{"formula": "gaseous MoO2Cl(OMe)⁻", "case": "doublet, anion of: chloro(methoxo)dioxomolybdenum", "xc": "ωB97X-D3(BJ)", "Hirshfeld charge on the Mo atom [e]": 0.71, "Hirshfeld charge on each lone O on the central Mo [e]": -0.49, "Hirshfeld charge on the Cl atom [e]": -0.36, "Hirshfeld charge on the methoxo ligand [e]": -0.38, "Hirshfeld spin population on the Mo atom": 0.80, "Hirshfeld spin population on each lone O on the central Mo": 0.03}
{"formula": "gaseous Mo(NH3)⁺", "case": "sextet, cation of: amminemolybdenum", "xc": "ωB97X-D3(BJ)", "Hirshfeld charge on the Mo atom [e]": 0.65, "Hirshfeld charge on the ammine ligand [e]": 0.35, "Hirshfeld spin population on the Mo atom": 4.89, "Hirshfeld spin population on the ammine ligand": 0.10}
{"formula": "gaseous MoF5⁺", "case": "singlet, cation of: molybdenum pentafluoride", "xc": "ωB97X-D3(BJ)", "Hirshfeld charge on the Mo atom [e]": 1.39, "least positive Hirshfeld charge on one F atom [e]": -0.10, "most positive Hirshfeld charge on one F atom [e]": -0.06}
{"formula": "gaseous MoCp2(OMe)2", "case": "name: bis(cyclopentadienyl)dimethoxomolybdenum", "xc": "ωB97X-D3(BJ)", "Hirshfeld charge on the Mo atom [e]": 0.61, "Hirshfeld charge on each cyclopentadienyl ligand [e]": 0.00, "least positive Hirshfeld charge on one methoxo ligand [e]": -0.33, "most positive Hirshfeld charge on one methoxo ligand [e]": -0.28}
{"formula": "gaseous MoOBr⁺", "case": "triplet, cation of: bromooxomolybdenum", "xc": "ωB97X-D3(BJ)", "Hirshfeld charge on the Mo atom [e]": 1.13, "Hirshfeld charge on the O atom [e]": -0.16, "Hirshfeld charge on the Br atom [e]": 0.03, "Hirshfeld spin population on the Mo atom": 1.94, "Hirshfeld spin population on the O atom": -0.08, "Hirshfeld spin population on the Br atom": 0.15}
{"formula": "gaseous MoCpMe(CO)⁻", "case": "doublet, anion of: carbonyl(cyclopentadienyl)(methyl)molybdenum", "xc": "ωB97X-D3(BJ)", "Hirshfeld charge on the Mo atom [e]": 0.32, "Hirshfeld charge on the cyclopentadienyl ligand [e]": -0.43, "Hirshfeld charge on the methyl ligand [e]": -0.40, "Hirshfeld charge on the carbonyl ligand [e]": -0.49, "Hirshfeld spin population on the Mo atom": 0.86, "Hirshfeld spin population on the cyclopentadienyl ligand": 0.12}
{"formula": "gaseous Mo(C2H4)(CO)2", "case": "name: dicarbonyl(ethylene)molybdenum", "xc": "ωB97X-D3(BJ)", "Hirshfeld charge on the Mo atom [e]": 0.51, "Hirshfeld charge on the ethylene ligand [e]": -0.14, "Hirshfeld charge on each carbonyl ligand [e]": -0.18}
{"formula": "gaseous MoOCl(OH)⁺", "case": "doublet, cation of: chloro(hydroxo)oxomolybdenum", "xc": "ωB97X-D3(BJ)", "Hirshfeld charge on the Mo atom [e]": 1.13, "Hirshfeld charge on the lone O on the central Mo [e]": -0.17, "Hirshfeld charge on the Cl atom [e]": 0.03, "Hirshfeld charge on the hydroxo ligand [e]": 0.02, "Hirshfeld spin population on the Mo atom": 0.93, "Hirshfeld spin population on the lone O on the central Mo": -0.01}